Formula, Space group, Functional, Computed band gap [eV]
Y3AlC, Pm-3m, rSCAN, 0.00